DFT results

Compound	Symmetry	Theory	Remark	Hole mass (harmonic mean over directions) [m_e]
Mg2PCl	P-6m2	DFT-LDA	doubtful	0.558